## NaMnSi<sub>2</sub>O<sub>6</sub> clinopyroxene
r²SCAN+U results
average net Bader charge per Na atom: 0.89 e
average net Bader charge per Mn atom: 1.92 e
average net Bader charge per Si atom: 3.33 e
average net Bader charge per O atom: -1.58 e

## Rb<sub>2</sub>K<sub>3</sub>PuO<sub>6</sub> (C2/m)
r²SCAN+U results
average net Bader charge per Rb atom: 0.83 e
average net Bader charge per K atom: 0.84 e
average net Bader charge per Pu atom: 2.69 e
average net Bader charge per O atom: -1.14 e

## Zr<sub>2</sub>BiSb (P6<sub>3</sub>/mmc)
r²SCAN+rVV10 results
average net Bader charge per Zr atom: 1.42 e
average net Bader charge per Bi atom: -1.24 e
average net Bader charge per Sb atom: -1.60 e

## C<sub>11</sub>H<sub>21</sub>N<sub>3</sub> (Cc)
r²SCAN+rVV10 results
average net Bader charge per C atom: 0.27 e
average net Bader charge per H atom: 0.04 e
average net Bader charge per N atom: -1.27 e

## NaPbMnBr<sub>5</sub> (C2/c)
r²SCAN+U+rVV10 results
average net Bader charge per Na atom: 0.90 e
average net Bader charge per Pb atom: 1.22 e
average net Bader charge per Mn atom: 1.31 e
average net Bader charge per Br atom: -0.69 e

## Ca<sub>11</sub>AlP<sub>9</sub> (Iba2)
r²SCAN results
average net Bader charge per Ca atom: 1.41 e
average net Bader charge per Al atom: 2.01 e
average net Bader charge per P atom: -1.94 e

## monoclinic Pt8ZnB2 (C2/m)
r²SCAN results
average net Bader charge per Pt atom: -0.26 e
average net Bader charge per Zn atom: 0.72 e
average net Bader charge per B atom: 0.69 e

## Ti10AuSn6 (P-31m)
r²SCAN results
average net Bader charge per Ti atom: 1.10 e
average net Bader charge per Au atom: -1.59 e
average net Bader charge per Sn atom: -1.57 e

## La3Ir4Sn4 (I-43m)
r²SCAN results
average net Bader charge per La atom: 1.41 e
average net Bader charge per Ir atom: -1.19 e
average net Bader charge per Sn atom: 0.14 e

## PdPt<sub>3</sub>Ga<sub>2</sub> (Pmc2<sub>1</sub>)
r²SCAN results
average net Bader charge per Pd atom: -0.18 e
average net Bader charge per Pt atom: -0.53 e
average net Bader charge per Ga atom: 0.89 e

## PdTeIBr (P-1)
r²SCAN+rVV10 results
average net Bader charge per Pd atom: -0.03 e
average net Bader charge per Te atom: 0.58 e
average net Bader charge per I atom: -0.15 e
average net Bader charge per Br atom: -0.39 e

## CsThS2F (P21/m)
r²SCAN+rVV10 results
average net Bader charge per Cs atom: 0.86 e
average net Bader charge per Th atom: 2.49 e
average net Bader charge per S atom: -1.28 e
average net Bader charge per F atom: -0.79 e

## Ba4ZnBi8 (Pmm2)
r²SCAN+rVV10 results
average net Bader charge per Ba atom: 1.22 e
average net Bader charge per Zn atom: 0.09 e
average net Bader charge per Bi atom: -0.62 e

## RbTc<sub>3</sub>Br<sub>10</sub> (C2/m)
r²SCAN+rVV10 results
average net Bader charge per Rb atom: 0.85 e
average net Bader charge per Tc atom: 1.01 e
average net Bader charge per Br atom: -0.39 e

## YNiZn<sub>11</sub> (C2/m)
r²SCAN results
average net Bader charge per Y atom: 1.63 e
average net Bader charge per Ni atom: -0.46 e
average net Bader charge per Zn atom: -0.11 e

## SrRh<sub>5</sub>As<sub>2</sub> (Immm)
r²SCAN results
average net Bader charge per Sr atom: 1.40 e
average net Bader charge per Rh atom: -0.28 e
average net Bader charge per As atom: -0.01 e

## C<sub>12</sub>H<sub>12</sub>Ag<sub>2</sub>N<sub>8</sub>Zn (P-42<sub>1</sub>c)
r²SCAN+rVV10 results
average net Bader charge per Ag atom: 0.51 e
average net Bader charge per Zn atom: 1.25 e
average net Bader charge per C atom: 0.60 e
average net Bader charge per N atom: -1.33 e
average net Bader charge per H atom: 0.10 e

## LiCePu2S4 (P2/m)
r²SCAN results
average net Bader charge per Li atom: 0.92 e
average net Bader charge per Ce atom: 1.70 e
average net Bader charge per Pu atom: 1.56 e
average net Bader charge per S atom: -1.43 e

## Zr<sub>3</sub>Tc (Immm)
r²SCAN results
average net Bader charge per Zr atom: 0.71 e
average net Bader charge per Tc atom: -2.13 e

## BaFe<sub>2</sub>P<sub>4</sub> (I4/mmm)
r²SCAN results
average net Bader charge per Ba atom: 1.37 e
average net Bader charge per Fe atom: 0.32 e
average net Bader charge per P atom: -0.50 e

## LaScRhSi2 (I-4m2)
r²SCAN results
average net Bader charge per La atom: 1.46 e
average net Bader charge per Sc atom: 1.51 e
average net Bader charge per Rh atom: -1.10 e
average net Bader charge per Si atom: -0.94 e

## Ti<sub>3</sub>W (Fm-3m)
r²SCAN results
average net Bader charge per Ti atom: 0.87 e
average net Bader charge per W atom: -2.62 e

## rhombohedral SrPb2USe6 (R3)
r²SCAN+rVV10 results
average net Bader charge per Sr atom: 1.52 e
average net Bader charge per Pb atom: 1.00 e
average net Bader charge per U atom: 2.01 e
average net Bader charge per Se atom: -0.92 e

## AuIn3Sn (C2/m)
r²SCAN results
average net Bader charge per Au atom: -1.10 e
average net Bader charge per In atom: 0.30 e
average net Bader charge per Sn atom: 0.19 e

## Ti<sub>2</sub>MoSi<sub>2</sub> (P4/mbm)
r²SCAN results
average net Bader charge per Ti atom: 1.32 e
average net Bader charge per Mo atom: -0.21 e
average net Bader charge per Si atom: -1.22 e

## C<sub>4</sub>H<sub>10</sub>AuO<sub>2</sub>PSe<sub>2</sub> (Iba2)
r²SCAN+rVV10 results
average net Bader charge per Au atom: 0.02 e
average net Bader charge per H atom: 0.04 e
average net Bader charge per C atom: 0.20 e
average net Bader charge per P atom: 2.07 e
average net Bader charge per O atom: -1.36 e
average net Bader charge per Se atom: -0.29 e

## Sc2Pd2Ga3Ge (Cm)
r²SCAN results
average net Bader charge per Sc atom: 1.57 e
average net Bader charge per Pd atom: -1.13 e
average net Bader charge per Ga atom: -0.12 e
average net Bader charge per Ge atom: -0.50 e

## Zr6CoIn2 (P-62m)
r²SCAN results
average net Bader charge per Zr atom: 0.90 e
average net Bader charge per Co atom: -2.23 e
average net Bader charge per In atom: -1.59 e

## Y<sub>5</sub>ScPd<sub>6</sub> (Immm)
r²SCAN results
average net Bader charge per Y atom: 1.65 e
average net Bader charge per Sc atom: 1.59 e
average net Bader charge per Pd atom: -1.64 e

## FrAuH<sub>2</sub> (R-3m)
r²SCAN+rVV10 results
average net Bader charge per Fr atom: 0.83 e
average net Bader charge per Au atom: -0.23 e
average net Bader charge per H atom: -0.30 e

## Rb<sub>2</sub>HgPtBr<sub>6</sub> (Fm-3m)
r²SCAN+rVV10 results
average net Bader charge per Rb atom: 0.88 e
average net Bader charge per Hg atom: 0.40 e
average net Bader charge per Pt atom: 0.51 e
average net Bader charge per Br atom: -0.45 e

## TiMoAs<sub>4</sub> (Cm)
r²SCAN results
average net Bader charge per Ti atom: 1.44 e
average net Bader charge per Mo atom: 0.79 e
average net Bader charge per As atom: -0.56 e